Ga$_2$SeS (P3m1, no. 156), atomically thin sheet, 3 layers by HSE06@PBE (remark: doubtful) => ionization potential (IP) 6.07 eV
TiMoN$_2$ (P$\bar{3}$m1, no. 164), substitutional O impurity at the N site (ON), 1 in 18 by DFT (PBEsol) => average DOS within approximately ±0.4 eV of the Fermi level 0.312 states/eV per atom